Within PET-OMat-S (machine-learned potential), In5Al3P4Sb4 (space group R3m) is found to have a bulk modulus of 50 GPa. Within HSEsol, SnTi3 (space group Pm-3m) (+1% uniaxial strain along [111]) is found to have a calculated band gap of 0.00 eV. ordered InGaGeTe0.5Se2.5 (space group Amm2) was studied in WC (remark: doubtful: it includes the strain energy of another functional's geometry), where its energy of mixing from InGeGaTe3 and InGeGaSe3 in the I4mm structure equals -4.637 meV/atom. Within r2SCAN, Ba3MgO (space group Pm-3m) is found to have a Poisson's ratio (Hill average) of 0.311, a longitudinal speed of sound in a polycrystal of 3.245 km/s, a transverse speed of sound in a polycrystal of 1.699 km/s and an elastic Debye temperature of 173.1 K.